DFT results

compound & space group & case & theory & remark & result & experiment \\
\hline
NaTlO2 & R-3m & Cd substituting for Tl, 1 in 7 & DFT-PBEsol & - & cell spin magnetic moment 1 Bohr magnetons; highest spin moment of any atom 0.119 Bohr magnetons & - \\
Ga3PAs2(11-20) surface & P3m1, trigonal & 9.9 Å thin film & PBE0@PBE & - & computed band-gap energy 2.08 eV & - \\
ZnCdO2 & - & (11-20) thin film, slab thickness of about 8 Å, indexed in the ordered cell, Cd atoms nearest the surface replaced with Hg & HSE06@PBE & - & ionization potential 7.32 eV & - \\
HfSiC2 & P3m1, trigonal & indium on the silicon site (site 3 of 3), 1/9 substitution & DFT-PBEsol & - & ΔE_sub 2.55 eV & - \\
Sc3BIn & R-3m, rhombohedral & gallium on the boron site, 1/7 substitution & MACE-MPA-0 (machine-learned potential) & - & ΔE_sub 1.46 eV & - \\
Sb2S3 & Pnma & sheet, 2 layers & HSE06@PBE & - & ionization potential 5.71 eV & - \\
Ca2Sb & I4/mmm & (100) surface, 7.1 Å film & DFT-PBEsol & - & surface energy γ 0.70 J/m^2 & - \\
Fe2CuO4 & Fd-3m, cubic & - & DFT-PBEsol & - & formation energy per atom -1.18 eV per atom & Fe2CuO4 (phase not stated): formation enthalpy -231.35 kcal/mol (298 K) \\
wurtzite InN(11-20) surface & - & 10.6 Å thin film & DFT-PBE & - & conduction band minimum below the vacuum level 4.93 eV & InN (P63mc): electron affinity 5.8 eV (approximate value) \\
TiHfPbSrO6 & Pmmm, orthorhombic & - & SevenNet-l3i5 (machine-learned potential) & - & Γ-point frequency of the computational cell's topmost phonon branch 779.6 1/cm & - \\
SnGe5 & P3m1, trigonal & - & DFT-PBE & - & lattice constant a 4.185 Å; cell parameter along the c axis 10.27 Å; volumetric mass density 5.138 g/cm³; mean distance to the closest neighbouring atom 2.525 Å; minimum interatomic distance excluding H atoms 2.492 Å & - \\
In6Ga6TeS2Se9 & P31m & - & PET-OMAD-S+D3(BJ) (machine-learned potential) & - & Voigt–Reuss–Hill shear modulus 18.07 GPa; Hill Young's modulus E_H 46.21 GPa; Γ-point frequency of the computational cell's topmost phonon branch 307.1 1/cm & - \\
GaSe & - & isolated sheet & DFT-PBE & - & conduction band minimum below the vacuum level 4.01 eV & - \\
GaIn2P3(100) surface & I-4m2, tetragonal & 4.0 Å thin film & DFT (r2SCAN) & doubtful: it includes the strain energy of another functional's geometry & surface energy γ 0.62 J/m^2 & - \\
Al2BiLaO6 & I-42m, tetragonal & neutral lanthanum on the bismuth site, 40-atom supercell & HSE06@PBE & - & computed largest energy gap near the Fermi level 4.619 eV; computed HOMO-LUMO gap 4.619 eV & - \\
SnZnN2(11-20) surface & P3m1, trigonal & 6.8 Å thin film & DFT (r2SCAN) & - & conduction band minimum below the vacuum level 5.07 eV & - \\